Computed values

formula & system & functional & remark & result \\
\hline
OH adsorbed on hydroxylated wurtzite ZnO(0001), with 5.6 bridging OH per nm² & intact molecule, surface coverage 0.92 nm^-2 & r²SCAN+rVV10 & the program warned about an electronic state; a self-trapped state could be lower; the gap nearly closes, so it's sensitive to the cell and method; the slab has an unscreened polarization field; a bond of the surface opens & shortest O(adsorbate)-Zn(surface) bond length 2.07 angstrom; maximum change in O–H bond length upon adsorption -0.012 angstrom \\
atomic oxygen on clean a-InGaZnO$_{4}$ & surface coverage 0.86 /nm² & r²SCAN+rVV10 & one small patch, and a learned potential made the glass; a bond of the surface opens & shortest O(adsorbate)-Zn(surface) bond length 2.13 angstrom; shortest O(adsorbate)-In(surface) bond length 2.05 angstrom; shortest O–O adsorbate–surface bond 1.49 angstrom \\